DFT results

According to optB88-vdW//rev-vdW-DF2, the reaction MoCp2* + O* → Mo(Cp)* + cyclo[CH(O)CHCHCHCH]* on Mo(111) (remark: the same calculation in rev-vdW-DF2 missed its lab check; only an estimate, as no saddle converged) has an activation energy relative to the separately adsorbed reactants of 2.09 eV.
At the rev-vdW-DF2 level, cyclo[C(CH₂)CCCCHCH]_ad + O_ad → cyclo[C(CH)CCCCHCH]_ad + OH_ad on the (101̄5) surface of Ru (remark: this method missed its lab check) shows an activation energy relative to the separately adsorbed reactants of 1.54 eV.